First-principles data

Formula & Symmetry & Case & Method & Remark & Result \\
\hline
Bi2W2O9 & Pbcn & F on O's site, site 8d at 0.25 0.01 0.41, in the growth that favours it most & r2SCAN with HSE06 band edges & further charges may be stable & formation energy with Fermi level in mid gap -0.70 eV \\
EuIF & P4/nmm & - & r2SCAN+rVV10 & - & exfoliation energy 16.2 meV/Å²; exfoliation energy 48 meV/atom; layer ionisation energy 3.81 eV \\
Fe0.125Si2.875N4 & P6_3/m & disordered solid solution & DFT (r2SCAN) & - & energy of formation -1.20 eV/atom \\
Sn2P2Se6 & P2_1/c & (0 1 1) face, top layer Se, then Sn & r2SCAN+rVV10 & - & outer atoms move out from slab middle (Se) -0.01 Å \\